First-principles data

formula & symmetry & theory & result \\
\hline
Sb2S3 & P-1 & r2SCAN+rVV10 & C45 -1.1 GPa; C46 -0.6 GPa; C56 -0.1 GPa \\
Sn₄SbTe₂S & P2/m & r2SCAN+rVV10 & Vzz(Sb) 4.63 ×10²¹ V/m²; Sb quadrupolar asymmetry parameter ηQ 0.43; magnitude of the Sb quadrupole coupling constant 60.8 MHz; highest zero-field quadrupole resonance frequency of the Sb nuclei 17.7 MHz; Vzz(S) 1.33 ×10²¹ V/m²; S quadrupolar asymmetry parameter ηQ 0.72 \\